Computed values

When 3C-SiC [F-43m, cubic] is calculated with GGA-PBE, the E_f is -0.3 eV per atom. Experiment gives it a formation enthalpy of -65.3 kJ/mol, or -0.338 eV/atom (β, cubic, 298 K).

We ran GGA-PBE on monoclinic GeO2 [C2/c, monoclinic] and found that its theoretical direct band gap is 3.293 eV. As measured, GeO2 (rutile, P42/mnm) has an optical gap of 5.35 eV (direct-allowed transition).

When orthorhombic Cd2ZnTe3 [Imm2, orthorhombic] (uniaxial strain ε = +1.5% along [001]) is calculated with MACE-MPA-0 (machine-learned potential) (remark: without LO-TO splitting), the highest Γ-point phonon frequency is 158 cm-1.

We ran r²SCAN on a sheet of PtPdSe2S2 (+0.5% uniaxial strain along a shortest lattice vector) (remark: doubtful) and found that its ionization potential is 5.9 eV.